compound & space group & functional & remark & enthalpy of mixing ΔH_mix from the I41/a end members LaNbO4 and YNbO4 [meV atom⁻¹] \\
\hline
Nb2YLaO8 & No. 82 & r2SCAN & doubtful: the cell and its end members may not have kept one structure & 13.64 \\